Crystal  Space group  Case  Theory  Remark  Heat of formation [eV/atom]  experimental value
monoclinic ordered AlP0.625As0.375  Pm  -  r²SCAN  -  -0.7  -
monoclinic NbZr2Se3Te2S  Cm  -  SevenNet-0 (machine-learned potential)  doubtful: it includes the strain energy of another functional's geometry  -1.0  -
rhombohedral Ag3Cu3Sn2  R3m  -  DFT-LDA  doubtful: it includes the strain energy of another functional's geometry  0.1  -
orthorhombic Ga4N2PAs  Pmm2  -  vdW-DF-cx  doubtful: it relaxed to a cell whose proportions differ from the given one's by over 8%  0.1  -
monoclinic In2SnGeO7  Cm  -  MACE-MPA-0 (machine-learned potential)  -  -1.7  -
La3Ru2NiSn3  P-62m  -  MACE-MPA-0 (machine-learned potential)  -  -0.6  -
rhombohedral Y3TaCo8  R3m  -  r²SCAN  doubtful  -0.1  -
monoclinic Ag2MgGeSe3Te  Cm  -  r²SCAN  -  -0.5  -
YNbN2  P3m1  P3m1 order with 12% unlike pairs  MACE-MPA-0 (machine-learned potential)  -  -1.3  -
trigonal NaCuCoTeSe  P3m1  -  GGA-PBEsol  -  -0.2  -
BaSn  Cmcm  -  mBEEF  -  -0.8  -
tetragonal Rh4AuMg3  I4_1/amd  -  r²SCAN  -  -0.3  -
tetragonal ordered Nb0.75Ta0.25Mo  P4/mmm  -  WC  doubtful: it includes the strain energy of another functional's geometry  -0.1  -
Ag2Fe3Ge  R-3m  -  WC  not the ground state; doubtful: it includes the strain energy of another functional's geometry  0.2  -
trigonal As3TeS2  P-3m1  -  PET-MAD-S 1.6 (machine-learned potential)  doubtful: it includes the strain energy of another functional's geometry  0.0  -
tetragonal Nb2Pt  P4/nmm  -  r²SCAN  -  -0.4  -
orthorhombic Li2HgSiS2Se2  Fmm2  -  BEEF-vdW  -  -0.8  -
Li2CdSiS2Se2  Cc  -  GGA-PBEsol  -  -0.9  -
tetragonal Cr2FeGaN  P4/mmm  -  HSE  doubtful: it includes the strain energy of another functional's geometry  0.1  -
monoclinic Ti10PdPt  C2/m  -  vdW-DF2  -  -0.3  -
cubic CoAl  P2_13  -  MS2  doubtful: it includes the strain energy of another functional's geometry  -0.4  CoAl (ξ): formation enthalpy -110 kJ/mol
monoclinic ZrSn3SSe7  Cm  -  SCAN+rVV10  doubtful: it includes the strain energy of another functional's geometry  -0.6  -
VWSi2C4  P3m1  -  SCAN  doubtful: it includes the strain energy of another functional's geometry  0.0  -
tetragonal Ba2Zr2N5  P4/mmm  -  SG4  -  -0.8  -